- La2FeAlO6 (C2/m): PBE volume 12 Å³/atom
- Ga5AlP6 (Cm, No. 8): HSE06@PBE theoretical band gap 2.3 eV